## ZnICl (Pmm2, no. 25)
r²SCAN+rVV10 results
E_form: -1.01 eV per atom

## KSrNiSb (Pnma, no. 62)
r2SCAN meta-GGA results
E_form: -0.45 eV per atom

## TlCdZrF7 (Cmcm)
r2SCAN meta-GGA results
E_form: -3.19 eV per atom

## Li13Co6RuO20 (P1, no. 1)
r²SCAN+U results
E_form: -1.71 eV per atom

## LiSc2SbO6 (P2_1/c, no. 14)
r2SCAN meta-GGA results
E_form: -2.81 eV per atom

## MnO(OH)·H2O (P21)
r²SCAN+rVV10 results
E_form: -1.43 eV per atom
measured: Mn(OH)3 (phase not stated): formation enthalpy -221 kcal/mol, or -1.37 eV/atom (298 K)

## silver aluminium sulfide (P3m1, no. 156)
DFT (PBE) results
E_form: -0.70 eV per atom

## Sr2TaN3 (C2/c, no. 15)
r2SCAN meta-GGA results
E_form: -1.36 eV per atom